Computed values

r²SCAN-D4/SMD//B3LYP-D4 with 12 explicit outer waters run on ligand-exchange equilibrium [Ce(H2O)8]³⁺ + SO4²⁻ ⇄ [Ce(SO4)(H2O)7]⁺ + H2O in aqueous medium, ligand, in any protonation state: sulfate (remark: the same calculation in ωB97M-V/SMD missed its lab check; the method's mean absolute error on like measurements is 1.9 log units; Ce's f orbital was held fixed, which can move it by several kJ/mol) finished: log10 of the complex formation constant at 25 °C = 6.0